DFT results

When an Ag dopant on a Ni site in rhombohedral Bi2 Ni1 Pt1 Y2 [R3m] (1/4 substitution) is calculated with DFT (PBE), the lattice constant a is 4.724 Å, the unit-cell edge length c is 23.18 Å, the ⟨d_NN⟩ (dopant site, 8-fold coordination) is 2.965 Å and the per-atom volume change ΔV/V_0 is 2.558 %.

When a Sn dopant on an As site in tetragonal Al2 As1 P1 [P-4m2] (1/8 substitution) is calculated with DFT (PBE), the lattice constant a is 3.988 Å, the unit-cell edge length c is 5.671 Å, the ⟨d_NN⟩ (dopant site, 4-fold coordination) is 2.611 Å and the per-atom volume change ΔV/V_0 is 1.773 %.